Simulation summary

compound & symmetry & theory & vibrational free energy (50 K) [meV/atom] & vibrational free energy (100 K) [meV/atom] & vibrational free energy (200 K) [meV/atom] & vibrational free energy (298 K) [meV/atom] & vibrational free energy (600 K) [meV/atom] & vibrational free energy (1000 K) [meV/atom] \\
\hline
rhombohedral Mg$_{2}$Al$_{17}$ & #166 & r²SCAN & 38 & 35 & 19 & -6 & -127 & -345 \\
monoclinic C$_{4}$H$_{14}$O$_{6}$P$_{2}$Sn & #14 & r2SCAN+rVV10 & 201 & 199 & 192 & 180 & 123 & 9 \\
orthorhombic BaSn$_{2}$S$_{5}$ & #56 & r2SCAN+rVV10 & 34 & 30 & 11 & -18 & -150 & -383 \\
trigonal YGaTeO$_{6}$ & #163 & r²SCAN & 72 & 71 & 63 & 49 & -31 & -191 \\